Calculated properties

a search for surface states (r²SCAN+rVV10) gives monoclinic PrCuS2 (space group P21/c) (remark: may differ on a face or cut of like energy; 4f levels left out) a calculated extension of empty surface states into the gap from the conduction band edge of 0.00 eV, a calculated intrusion of filled surface bands into the bulk gap of 0.05 eV and a calculated part of the energy gap Eg taken up by surface states of 0.05 eV.